1. CuCoMnO4 (C222_1): r²SCAN+U E_f -1.4 eV per atom
2. Zr2Mn2C3 (C2/m): r2SCAN E_f -0.5 eV per atom
3. K2SeI6 (I4/m): r²SCAN+rVV10 E_f -0.7 eV per atom
4. La2Cu3Au2 (C2/m): r2SCAN E_f -0.5 eV per atom
5. LiTl2SnBr5 (Cmc2_1): r²SCAN+rVV10 E_f -1.1 eV per atom
6. Li2MnZrS4 (P2/m): r2SCAN E_f -1.5 eV per atom
7. Rb3LiMn2Br8 (P-3m1): r²SCAN+U+rVV10 E_f -1.6 eV per atom
8. Ni25Si9 (P-3): r2SCAN E_f -0.4 eV per atom
9. HgAs (R-3m): r²SCAN+rVV10 E_f 0.0 eV per atom
10. La3AlSn2 (Pnma): r2SCAN E_f -0.8 eV per atom
11. K4HfS4 (P-1): r²SCAN+rVV10 E_f -1.6 eV per atom
12. Mg3Pt2 (Immm): r2SCAN E_f -0.8 eV per atom
13. Cr4MnRh15 (P4/mmm): r2SCAN E_f -0.2 eV per atom
14. SrZn2GaSi (I4mm): r2SCAN E_f -0.4 eV per atom
15. Y2Pd2Ge3 (Cmcm): r2SCAN E_f -0.9 eV per atom
16. CoGa2Cl8 (C2/c): r²SCAN+U+rVV10 E_f -1.2 eV per atom
17. Y3Rh9Si2Sb3 (P-62m): r2SCAN E_f -0.9 eV per atom
18. Ag3InF8 (P1): r2SCAN E_f -1.7 eV per atom
19. RhSi (P2_1/c): r2SCAN E_f -0.8 eV per atom; vs experimental value: RhSi (P213): formation enthalpy -122.17 kJ/mol
20. Ca2Cu4SnSb3 (P-4m2): r2SCAN E_f -0.4 eV per atom
21. C13H17ClN2O (P-1): r²SCAN+rVV10 E_f -0.2 eV per atom
22. RbICl6 (C2/c): r²SCAN+rVV10 E_f -0.9 eV per atom
23. Sc3NiAu2Zn3 (P-62m): r2SCAN E_f -0.6 eV per atom
24. MgAsS2Br (C2/m): r²SCAN+rVV10 E_f -0.9 eV per atom